Crystal, Space group, System, Theory, Remark, Result, observed
TaSmN2, Pnma, -, r²SCAN, -, reflectivity difference ΔR between polarisations at λ = 633 nm 14 points; mean imaginary relative permittivity ε″ due to interband transitions in the 800–2500 nm range 24.9; mean absorption cross section per unit volume of a small sphere in water at wavelengths from 700 to 1350 nm 5.35 μm² per μm³; mean absorption cross section per unit volume of a small sphere in water at wavelengths from 400 to 700 nm 20.8 μm² per μm³, -
PtScSi, Pnma, -, "phonons alone in r²SCAN, at 300 K", -, electron MFP at room temperature from r²SCAN 6.9 nm, -
cristobalite-like germanium diselenide, I-42d, -, r²SCAN+rVV10, -, modulus of elasticity in shear 14 GPa; elastic modulus (E) 35 GPa, "GeSe2 (amorphous): shear modulus = 11 GPa, Young's modulus = 27.5 GPa"
Ga2BiS4, P4/nnc, -, HSE, -, calculated bandgap energy 3.3 eV, -
MnTb7Br12 (10-10) surface, R-3, -, r²SCAN, -, surface energy 0.2 J/m2, -
B1 scandium nitride, -, -, "AMSET without the carriers' screening of phonons (r²SCAN's bands fitted to HSE06's, with spin-orbit coupling)", -, "AMSET-calculated hole mobility μ_h at 600 K 47 cm²/(V s); maximum p-type power factor at 600 K from AMSET 15.6 μW/(cm K²); Seebeck coefficient calculated with AMSET at 600 K and a hole concentration of 10¹⁹ cm⁻³ 327 μV K⁻¹; dimensionless figure of merit at 600 K, optimized over hole concentration, for an assumed phonon thermal conductivity 0.58; AMSET hole mobility along the second-best axis at 600 K 47 cm²/(V s); Fröhlich scattering rate for holes in the pristine material at 600 K 79.2 per ps", -
Ge5Te6 (010) surface, C2/c, -, r²SCAN, -, surface energy 0.1 J/m2, -
AlSiP, R3m, "plane: (0 1 2), donors: 5, acceptors: 5, bias: 0.3", "Kwant, on bands from HSE06 with spin-orbit coupling", "or more, for an indirect gap, without phonons", tunneling resistance-area product (RA) at zero bias 5 log₁₀ of Ω cm², -